Boltzmann equation in r²SCAN predicts that AlCNSi (Pmn2<sub>1</sub>) (temperature: 300) has a r2SCAN direction-averaged lattice thermal conductivity κ<sub>L</sub> at 300 K of 255.4 W/(m·K), a r2SCAN BTE phonon thermal conductivity κ<sub>ph</sub> in the direction of poorest heat conduction at 300 K of 234.45 W/(m·K), a ratio of maximum to minimum directional lattice thermal conductivity at 300 K from the Boltzmann transport equation with the r2SCAN functional of 1.26, a mean fractional phonon linewidth ⟨Γ/ω⟩ at T = 300 K from r²SCAN of 0.2 % and an off-diagonal fraction κ<sub>OD</sub>/κ<sub>L</sub> at 300 K (BTE, r2SCAN) of 0.04 %.
Boltzmann equation in r²SCAN gives InOSc<sub>2</sub> (P6<sub>3</sub>/mmc) (temperature: 300) (remark: without scattering by electrons; metallic, and in good metals electrons carry most of the heat; the lattice part leaves out scattering by electrons, so may be too high) a r2SCAN direction-averaged lattice thermal conductivity κ<sub>L</sub> at 300 K of 10.04 W/(m·K), a r2SCAN BTE phonon thermal conductivity κ<sub>ph</sub> in the direction of poorest heat conduction at 300 K of 7.36 W/(m·K) and a ratio of maximum to minimum directional lattice thermal conductivity at 300 K from the Boltzmann transport equation with the r2SCAN functional of 1.55.
Boltzmann equation in r²SCAN gives Ba<sub>2</sub>O<sub>7</sub>SrTi<sub>2</sub> (Fmm2) (temperature: 300) a r2SCAN direction-averaged lattice thermal conductivity κ<sub>L</sub> at 300 K of 3.98 W/(m·K), a r2SCAN BTE phonon thermal conductivity κ<sub>ph</sub> in the direction of poorest heat conduction at 300 K of 2.26 W/(m·K), a ratio of maximum to minimum directional lattice thermal conductivity at 300 K from the Boltzmann transport equation with the r2SCAN functional of 2.19, an average phonon broadening relative to mode frequency at 300 K from the BTE with the r2SCAN functional of 3.74 % and an off-diagonal fraction κ<sub>OD</sub>/κ<sub>L</sub> at 300 K (BTE, r2SCAN) of 14.16 %.
Boltzmann equation in r²SCAN gives Al<sub>2</sub>GeN<sub>4</sub>Zn (Pmn2<sub>1</sub>) (temperature: 300) a r2SCAN direction-averaged lattice thermal conductivity κ<sub>L</sub> at 300 K of 71.5 W/(m·K), a r2SCAN BTE phonon thermal conductivity κ<sub>ph</sub> in the direction of poorest heat conduction at 300 K of 63.34 W/(m·K), a ratio of maximum to minimum directional lattice thermal conductivity at 300 K from the Boltzmann transport equation with the r2SCAN functional of 1.20, an average phonon broadening relative to mode frequency at 300 K from the BTE with the r2SCAN functional of 0.44 % and an off-diagonal fraction κ<sub>OD</sub>/κ<sub>L</sub> at 300 K (BTE, r2SCAN) of 0.22 %.
Boltzmann equation in r²SCAN gives GaO<sub>3</sub>Si (C2/c) (temperature: 300) a r2SCAN direction-averaged lattice thermal conductivity κ<sub>L</sub> at 300 K of 8.8 W/(m·K), a r2SCAN BTE phonon thermal conductivity κ<sub>ph</sub> in the direction of poorest heat conduction at 300 K of 5.22 W/(m·K), a ratio of maximum to minimum directional lattice thermal conductivity at 300 K from the Boltzmann transport equation with the r2SCAN functional of 2.74, an average phonon broadening relative to mode frequency at 300 K from the BTE with the r2SCAN functional of 1.50 % and an off-diagonal fraction κ<sub>OD</sub>/κ<sub>L</sub> at 300 K (BTE, r2SCAN) of 3.00 %.
Boltzmann equation in r²SCAN predicts that MgZnS2 (Pna21) (temperature: 300) has a r2SCAN direction-averaged lattice thermal conductivity κ<sub>L</sub> at 300 K of 12.6 W/(m·K), a r2SCAN BTE phonon thermal conductivity κ<sub>ph</sub> in the direction of poorest heat conduction at 300 K of 11.73 W/(m·K), a ratio of maximum to minimum directional lattice thermal conductivity at 300 K from the Boltzmann transport equation with the r2SCAN functional of 1.17, an average phonon broadening relative to mode frequency at 300 K from the BTE with the r2SCAN functional of 1.05 % and an off-diagonal fraction κ<sub>OD</sub>/κ<sub>L</sub> at 300 K (BTE, r2SCAN) of 1.35 %.
Boltzmann equation in r²SCAN gives CaLaMgO<sub>6</sub>Ta (P2<sub>1</sub>) (temperature: 300) a r2SCAN direction-averaged lattice thermal conductivity κ<sub>L</sub> at 300 K of 3.67 W/(m·K), a r2SCAN BTE phonon thermal conductivity κ<sub>ph</sub> in the direction of poorest heat conduction at 300 K of 3.42 W/(m·K), a ratio of maximum to minimum directional lattice thermal conductivity at 300 K from the Boltzmann transport equation with the r2SCAN functional of 1.18, an average phonon broadening relative to mode frequency at 300 K from the BTE with the r2SCAN functional of 2.44 % and an off-diagonal fraction κ<sub>OD</sub>/κ<sub>L</sub> at 300 K (BTE, r2SCAN) of 12.32 %.
Boltzmann equation in r²SCAN gives Al<sub>2</sub>C<sub>2</sub>N<sub>2</sub> (P-4m2) (temperature: 300) a r2SCAN direction-averaged lattice thermal conductivity κ<sub>L</sub> at 300 K of 53.85 W/(m·K), a r2SCAN BTE phonon thermal conductivity κ<sub>ph</sub> in the direction of poorest heat conduction at 300 K of 35.67 W/(m·K), a ratio of maximum to minimum directional lattice thermal conductivity at 300 K from the Boltzmann transport equation with the r2SCAN functional of 1.76, an average phonon broadening relative to mode frequency at 300 K from the BTE with the r2SCAN functional of 0.80 % and an off-diagonal fraction κ<sub>OD</sub>/κ<sub>L</sub> at 300 K (BTE, r2SCAN) of 0.40 %.
Boltzmann equation in r²SCAN gives Hf<sub>3</sub>NPt (Pnma) (temperature: 300) (remark: without scattering by electrons; metallic, and in good metals electrons carry most of the heat; the lattice part leaves out scattering by electrons, so may be too high) a r2SCAN direction-averaged lattice thermal conductivity κ<sub>L</sub> at 300 K of 3.66 W/(m·K), a r2SCAN BTE phonon thermal conductivity κ<sub>ph</sub> in the direction of poorest heat conduction at 300 K of 3.04 W/(m·K) and a ratio of maximum to minimum directional lattice thermal conductivity at 300 K from the Boltzmann transport equation with the r2SCAN functional of 1.45.
Boltzmann equation in r²SCAN predicts that Al<sub>2</sub>BeN<sub>4</sub>Si (Pmn2<sub>1</sub>) (temperature: 300) has a r2SCAN direction-averaged lattice thermal conductivity κ<sub>L</sub> at 300 K of 91.2 W/(m·K), a r2SCAN BTE phonon thermal conductivity κ<sub>ph</sub> in the direction of poorest heat conduction at 300 K of 79.72 W/(m·K), a ratio of maximum to minimum directional lattice thermal conductivity at 300 K from the Boltzmann transport equation with the r2SCAN functional of 1.22, a mean fractional phonon linewidth ⟨Γ/ω⟩ at T = 300 K from r²SCAN of 0.3 % and an off-diagonal fraction κ<sub>OD</sub>/κ<sub>L</sub> at 300 K (BTE, r2SCAN) of 0.26 %.
Boltzmann equation in r²SCAN predicts that CoGa<sub>2</sub>Zn (P4<sub>2</sub>/mnm) (temperature: 300) (remark: without scattering by electrons; metallic, and in good metals electrons carry most of the heat; the lattice part leaves out scattering by electrons, so may be too high) has a r2SCAN direction-averaged lattice thermal conductivity κ<sub>L</sub> at 300 K of 2.56 W/(m·K), a r2SCAN BTE phonon thermal conductivity κ<sub>ph</sub> in the direction of poorest heat conduction at 300 K of 2.05 W/(m·K) and a ratio of maximum to minimum directional lattice thermal conductivity at 300 K from the Boltzmann transport equation with the r2SCAN functional of 1.38.
Boltzmann equation in r²SCAN gives AuLi<sub>3</sub>S<sub>2</sub> (Ibam) (temperature: 300) a r2SCAN direction-averaged lattice thermal conductivity κ<sub>L</sub> at 300 K of 3.2 W/(m·K), a r2SCAN BTE phonon thermal conductivity κ<sub>ph</sub> in the direction of poorest heat conduction at 300 K of 2.78 W/(m·K), a ratio of maximum to minimum directional lattice thermal conductivity at 300 K from the Boltzmann transport equation with the r2SCAN functional of 1.35, an average phonon broadening relative to mode frequency at 300 K from the BTE with the r2SCAN functional of 3.69 % and an off-diagonal fraction κ<sub>OD</sub>/κ<sub>L</sub> at 300 K (BTE, r2SCAN) of 8.04 %.
Boltzmann equation in r²SCAN predicts that ordered Sc<sub>1.5</sub>Al<sub>0.5</sub>N (Cmcm) (temperature: 300) (remark: without scattering by electrons or spins; metallic, and in good metals electrons carry most of the heat; the lattice part leaves out scattering by electrons, so may be too high) has a r2SCAN direction-averaged lattice thermal conductivity κ<sub>L</sub> at 300 K of 13.8 W/(m·K), a r2SCAN BTE phonon thermal conductivity κ<sub>ph</sub> in the direction of poorest heat conduction at 300 K of 7.91 W/(m·K) and a ratio of maximum to minimum directional lattice thermal conductivity at 300 K from the Boltzmann transport equation with the r2SCAN functional of 2.22.
Boltzmann equation in r²SCAN+rVV10 predicts that SiSnTe<sub>3</sub> (P2<sub>1</sub>/c) (temperature: 300) has a r2SCAN direction-averaged lattice thermal conductivity κ<sub>L</sub> at 300 K of 0.407 W/(m·K), a r2SCAN BTE phonon thermal conductivity κ<sub>ph</sub> in the direction of poorest heat conduction at 300 K of 0.27 W/(m·K), a ratio of maximum to minimum directional lattice thermal conductivity at 300 K from the Boltzmann transport equation with the r2SCAN functional of 2.35, a mean fractional phonon linewidth ⟨Γ/ω⟩ at T = 300 K from r²SCAN of 2.9 % and an off-diagonal fraction κ<sub>OD</sub>/κ<sub>L</sub> at 300 K (BTE, r2SCAN) of 18.69 %.
Boltzmann equation in r²SCAN predicts that CrO<sub>6</sub>Sc<sub>3</sub> (R-3) (temperature: 300) (remark: without scattering by spins) has a r2SCAN direction-averaged lattice thermal conductivity κ<sub>L</sub> at 300 K of 18.8 W/(m·K), a r2SCAN BTE phonon thermal conductivity κ<sub>ph</sub> in the direction of poorest heat conduction at 300 K of 17.35 W/(m·K) and a ratio of maximum to minimum directional lattice thermal conductivity at 300 K from the Boltzmann transport equation with the r2SCAN functional of 1.13.
Boltzmann equation in r²SCAN predicts that langasite-type calcium gallogermanate (temperature: 300) has a r2SCAN direction-averaged lattice thermal conductivity κ<sub>L</sub> at 300 K of 1.23 W/(m·K), a r2SCAN BTE phonon thermal conductivity κ<sub>ph</sub> in the direction of poorest heat conduction at 300 K of 1.10 W/(m·K), a ratio of maximum to minimum directional lattice thermal conductivity at 300 K from the Boltzmann transport equation with the r2SCAN functional of 1.36, an average phonon broadening relative to mode frequency at 300 K from the BTE with the r2SCAN functional of 6.81 % and an off-diagonal fraction κ<sub>OD</sub>/κ<sub>L</sub> at 300 K (BTE, r2SCAN) of 57.15 %.
Boltzmann equation in r²SCAN predicts that Mg<sub>2</sub>O<sub>3</sub>Zn (Immm) (temperature: 300) has a r2SCAN direction-averaged lattice thermal conductivity κ<sub>L</sub> at 300 K of 17.17 W/(m·K), a r2SCAN BTE phonon thermal conductivity κ<sub>ph</sub> in the direction of poorest heat conduction at 300 K of 15.65 W/(m·K), an average phonon broadening relative to mode frequency at 300 K from the BTE with the r2SCAN functional of 1.89 % and an off-diagonal fraction κ<sub>OD</sub>/κ<sub>L</sub> at 300 K (BTE, r2SCAN) of 3.09 %.
Boltzmann equation in r²SCAN gives GaAl4Sb5 (I-4) (temperature: 300) a r2SCAN direction-averaged lattice thermal conductivity κ<sub>L</sub> at 300 K of 40.0 W/(m·K), a r2SCAN BTE phonon thermal conductivity κ<sub>ph</sub> in the direction of poorest heat conduction at 300 K of 39.23 W/(m·K), a ratio of maximum to minimum directional lattice thermal conductivity at 300 K from the Boltzmann transport equation with the r2SCAN functional of 1.03, an average phonon broadening relative to mode frequency at 300 K from the BTE with the r2SCAN functional of 0.34 % and an off-diagonal fraction κ<sub>OD</sub>/κ<sub>L</sub> at 300 K (BTE, r2SCAN) of 0.21 %.
Boltzmann equation in r²SCAN predicts that Cr<sub>4</sub>MnPdS<sub>8</sub> (F-43m) (temperature: 300) (remark: without scattering by electrons or spins; metallic, and in good metals electrons carry most of the heat; the lattice part leaves out scattering by electrons, so may be too high) has a r2SCAN direction-averaged lattice thermal conductivity κ<sub>L</sub> at 300 K of 3.34 W/(m·K), a r2SCAN BTE phonon thermal conductivity κ<sub>ph</sub> in the direction of poorest heat conduction at 300 K of 3.34 W/(m·K) and a ratio of maximum to minimum directional lattice thermal conductivity at 300 K from the Boltzmann transport equation with the r2SCAN functional of 1.00.
Boltzmann equation in r²SCAN predicts that ordered Mg<sub>0.5</sub>Cd<sub>0.5</sub>Se (Pna2<sub>1</sub>) (temperature: 300) has a r2SCAN direction-averaged lattice thermal conductivity κ<sub>L</sub> at 300 K of 4.8 W/(m·K), a r2SCAN BTE phonon thermal conductivity κ<sub>ph</sub> in the direction of poorest heat conduction at 300 K of 4.41 W/(m·K), a ratio of maximum to minimum directional lattice thermal conductivity at 300 K from the Boltzmann transport equation with the r2SCAN functional of 1.21, an average phonon broadening relative to mode frequency at 300 K from the BTE with the r2SCAN functional of 1.10 % and an off-diagonal fraction κ<sub>OD</sub>/κ<sub>L</sub> at 300 K (BTE, r2SCAN) of 2.00 %.
Boltzmann equation in r²SCAN predicts that CdO<sub>3</sub>Zn<sub>2</sub> (Cmc2<sub>1</sub>) (temperature: 300) has a r2SCAN direction-averaged lattice thermal conductivity κ<sub>L</sub> at 300 K of 11.54 W/(m·K), a r2SCAN BTE phonon thermal conductivity κ<sub>ph</sub> in the direction of poorest heat conduction at 300 K of 9.90 W/(m·K), a ratio of maximum to minimum directional lattice thermal conductivity at 300 K from the Boltzmann transport equation with the r2SCAN functional of 1.37, a mean fractional phonon linewidth ⟨Γ/ω⟩ at T = 300 K from r²SCAN of 1.2 % and an off-diagonal fraction κ<sub>OD</sub>/κ<sub>L</sub> at 300 K (BTE, r2SCAN) of 1.67 %.
Boltzmann equation in r²SCAN predicts that ordered MgTe<sub>0.75</sub>Se<sub>0.25</sub> (Pmn2<sub>1</sub>) (temperature: 300) has a r2SCAN direction-averaged lattice thermal conductivity κ<sub>L</sub> at 300 K of 8.71 W/(m·K), a r2SCAN BTE phonon thermal conductivity κ<sub>ph</sub> in the direction of poorest heat conduction at 300 K of 7.97 W/(m·K), a ratio of maximum to minimum directional lattice thermal conductivity at 300 K from the Boltzmann transport equation with the r2SCAN functional of 1.24, an average phonon broadening relative to mode frequency at 300 K from the BTE with the r2SCAN functional of 0.76 % and an off-diagonal fraction κ<sub>OD</sub>/κ<sub>L</sub> at 300 K (BTE, r2SCAN) of 1.04 %.
Boltzmann equation in r²SCAN gives yttrium oxytelluride (Y<sub>2</sub>O<sub>2</sub>Te) (C2/c) (temperature: 300) a r2SCAN direction-averaged lattice thermal conductivity κ<sub>L</sub> at 300 K of 5.2 W/(m·K), a r2SCAN BTE phonon thermal conductivity κ<sub>ph</sub> in the direction of poorest heat conduction at 300 K of 2.48 W/(m·K), a ratio of maximum to minimum directional lattice thermal conductivity at 300 K from the Boltzmann transport equation with the r2SCAN functional of 2.76, an average phonon broadening relative to mode frequency at 300 K from the BTE with the r2SCAN functional of 1.74 % and an off-diagonal fraction κ<sub>OD</sub>/κ<sub>L</sub> at 300 K (BTE, r2SCAN) of 4.43 %.
Boltzmann equation in r²SCAN gives Ca<sub>4</sub>O<sub>5</sub>Zn (R-3m) (temperature: 300) a r2SCAN direction-averaged lattice thermal conductivity κ<sub>L</sub> at 300 K of 2.8 W/(m·K), a r2SCAN BTE phonon thermal conductivity κ<sub>ph</sub> in the direction of poorest heat conduction at 300 K of 1.47 W/(m·K), a ratio of maximum to minimum directional lattice thermal conductivity at 300 K from the Boltzmann transport equation with the r2SCAN functional of 2.40, an average phonon broadening relative to mode frequency at 300 K from the BTE with the r2SCAN functional of 6.70 % and an off-diagonal fraction κ<sub>OD</sub>/κ<sub>L</sub> at 300 K (BTE, r2SCAN) of 21.00 %.
Boltzmann equation in r²SCAN gives lanthanum monogermanide (LaGe) (Cmcm) (temperature: 300) (remark: without scattering by electrons or spins; metallic, and in good metals electrons carry most of the heat; the lattice part leaves out scattering by electrons, so may be too high) a r2SCAN direction-averaged lattice thermal conductivity κ<sub>L</sub> at 300 K of 5.59 W/(m·K), a r2SCAN BTE phonon thermal conductivity κ<sub>ph</sub> in the direction of poorest heat conduction at 300 K of 3.96 W/(m·K) and a ratio of maximum to minimum directional lattice thermal conductivity at 300 K from the Boltzmann transport equation with the r2SCAN functional of 1.71.
Boltzmann equation in r²SCAN gives Ba<sub>3</sub>O<sub>9</sub>Sc<sub>4</sub> (R-3) (temperature: 300) a r2SCAN direction-averaged lattice thermal conductivity κ<sub>L</sub> at 300 K of 2.73 W/(m·K), a r2SCAN BTE phonon thermal conductivity κ<sub>ph</sub> in the direction of poorest heat conduction at 300 K of 2.59 W/(m·K), a ratio of maximum to minimum directional lattice thermal conductivity at 300 K from the Boltzmann transport equation with the r2SCAN functional of 1.08, an average phonon broadening relative to mode frequency at 300 K from the BTE with the r2SCAN functional of 3.90 % and an off-diagonal fraction κ<sub>OD</sub>/κ<sub>L</sub> at 300 K (BTE, r2SCAN) of 24.46 %.
Boltzmann equation in r²SCAN gives ordered MgTe<sub>0.25</sub>Se<sub>0.5</sub>S<sub>0.25</sub> (I-42m) (temperature: 300) a r2SCAN direction-averaged lattice thermal conductivity κ<sub>L</sub> at 300 K of 11.1 W/(m·K), a r2SCAN BTE phonon thermal conductivity κ<sub>ph</sub> in the direction of poorest heat conduction at 300 K of 10.73 W/(m·K), a ratio of maximum to minimum directional lattice thermal conductivity at 300 K from the Boltzmann transport equation with the r2SCAN functional of 1.05, an average phonon broadening relative to mode frequency at 300 K from the BTE with the r2SCAN functional of 0.82 % and an off-diagonal fraction κ<sub>OD</sub>/κ<sub>L</sub> at 300 K (BTE, r2SCAN) of 0.76 %.
Boltzmann equation in r²SCAN predicts that ordered In<sub>0.75</sub>Ga<sub>0.25</sub>P (I-42m) (temperature: 300) has a r2SCAN direction-averaged lattice thermal conductivity κ<sub>L</sub> at 300 K of 42.18 W/(m·K), a r2SCAN BTE phonon thermal conductivity κ<sub>ph</sub> in the direction of poorest heat conduction at 300 K of 40.55 W/(m·K), a ratio of maximum to minimum directional lattice thermal conductivity at 300 K from the Boltzmann transport equation with the r2SCAN functional of 1.06, a mean fractional phonon linewidth ⟨Γ/ω⟩ at T = 300 K from r²SCAN of 0.3 % and an off-diagonal fraction κ<sub>OD</sub>/κ<sub>L</sub> at 300 K (BTE, r2SCAN) of 0.12 %.
Boltzmann equation in r²SCAN gives GaPSZn (Pmn2<sub>1</sub>) (temperature: 300) a r2SCAN direction-averaged lattice thermal conductivity κ<sub>L</sub> at 300 K of 31.4 W/(m·K), a r2SCAN BTE phonon thermal conductivity κ<sub>ph</sub> in the direction of poorest heat conduction at 300 K of 29.57 W/(m·K), a ratio of maximum to minimum directional lattice thermal conductivity at 300 K from the Boltzmann transport equation with the r2SCAN functional of 1.12, an average phonon broadening relative to mode frequency at 300 K from the BTE with the r2SCAN functional of 1.26 % and an off-diagonal fraction κ<sub>OD</sub>/κ<sub>L</sub> at 300 K (BTE, r2SCAN) of 0.34 %.
Boltzmann equation in r²SCAN gives MoN<sub>4</sub>Sc<sub>3</sub> (P-1) (temperature: 300) (remark: without scattering by electrons) a r2SCAN direction-averaged lattice thermal conductivity κ<sub>L</sub> at 300 K of 17.3 W/(m·K), a r2SCAN BTE phonon thermal conductivity κ<sub>ph</sub> in the direction of poorest heat conduction at 300 K of 13.40 W/(m·K) and a ratio of maximum to minimum directional lattice thermal conductivity at 300 K from the Boltzmann transport equation with the r2SCAN functional of 1.55.
Boltzmann equation in r²SCAN predicts that ScGaO3 (C2/m) (temperature: 300) has a r2SCAN direction-averaged lattice thermal conductivity κ<sub>L</sub> at 300 K of 21.99 W/(m·K), a r2SCAN BTE phonon thermal conductivity κ<sub>ph</sub> in the direction of poorest heat conduction at 300 K of 15.37 W/(m·K), a ratio of maximum to minimum directional lattice thermal conductivity at 300 K from the Boltzmann transport equation with the r2SCAN functional of 2.09, an average phonon broadening relative to mode frequency at 300 K from the BTE with the r2SCAN functional of 0.99 % and an off-diagonal fraction κ<sub>OD</sub>/κ<sub>L</sub> at 300 K (BTE, r2SCAN) of 1.33 %.
Boltzmann equation in r²SCAN gives Cd<sub>2</sub>OS (Pna2<sub>1</sub>) (temperature: 300) a r2SCAN direction-averaged lattice thermal conductivity κ<sub>L</sub> at 300 K of 3.83 W/(m·K), a r2SCAN BTE phonon thermal conductivity κ<sub>ph</sub> in the direction of poorest heat conduction at 300 K of 3.60 W/(m·K), a ratio of maximum to minimum directional lattice thermal conductivity at 300 K from the Boltzmann transport equation with the r2SCAN functional of 1.19, an average phonon broadening relative to mode frequency at 300 K from the BTE with the r2SCAN functional of 1.34 % and an off-diagonal fraction κ<sub>OD</sub>/κ<sub>L</sub> at 300 K (BTE, r2SCAN) of 3.33 %.